monoclinic V9Ir (110) surface (space group C2/m, monoclinic), 7.9 Å thin film / DFT (r2SCAN) / density of states within about 0.2 eV of the Fermi level 1.265 states/eV per atom
cubic SrCaPtAu (110) surface (space group F-43m, cubic), 5.1 Å thin film / hybrid DFT (HSE06) (remark: doubtful) / density of states within about 0.2 eV of the Fermi level 0.331 states/eV per atom
Hf3Ti3Ge2Si (space group P-62m), (10-10) surface, 18.1 Å film / optB88-vdW / density of states within about 0.2 eV of the Fermi level 0.767 states/eV per atom
tetragonal Ta3WRu2 (101) surface (space group P4/mmm, tetragonal), 9.0 Å thin film / hybrid DFT (HSE06) / density of states within about 0.2 eV of the Fermi level 0.521 states/eV per atom